Mn5Co in P-62m was studied in PBEsol (remark: without LO-TO splitting), where its highest phonon wavenumber at q = 0 (without LO–TO splitting) equals 298 cm^-1.
Within PET-OMat-S (machine-learned potential), YRu2Sb2 in I4/mmm is found to have a Voigt–Reuss–Hill shear modulus of 30.39 GPa, an isotropic Young's modulus in the Voigt–Reuss–Hill (VRH) scheme of 83.71 GPa, a single-crystal elastic constant C11 of 152.9 GPa, a single-crystal elastic constant C12 of 116.2 GPa, a single-crystal elastic constant C13 of 75.53 GPa and a single-crystal elastic constant C33 of 183.4 GPa.
Within PBEsol+DMFT, V3Cu in Cmmm (at 20 GPa) is found to have a largest lasting magnetic moment of any d shell in the paramagnetic regime of 0.183 μ_B, a largest unscreened (instantaneous) d-shell local moment of 1.874 μ_B and a quasiparticle mass enhancement of 1.216.
ordered TaAs0.5P0.5 in No. 26 (using the Mo2AsP cell parameters) was studied in r2SCAN, where its electron-phonon coupling constant λ equals 0.257 and its electron mean free path at 300 K equals 8.352 nm.
Within r2SCAN, GeSi6C in P3m1 is found to have a cell parameter a of 3.674 Å, a c lattice constant of 12.30 Å, a mass per unit volume of 2.923 g cm⁻³, a mean nearest-neighbour distance of 2.216 Å, a minimum distance from Si to its nearest neighbors of 2.189 Å and a distance from Si to its farthest first-shell neighbor of 2.362 Å.
ordered Sn0.75Ge0.25Se2 in No. 5 was studied in PBEsol, where its conduction-band effective mass equals 0.17 m0.
Sr4PbTe4Se in Cm was studied in PBEsol, where its static k value equals 21.9.
Within r2SCAN, Cd3HgZn2Te6 in No. 8 ((100)-plane biaxial strain: +2%) (remark: without LO-TO splitting) is found to have a highest phonon wavenumber at q = 0 (without LO–TO splitting) of 170 cm^-1.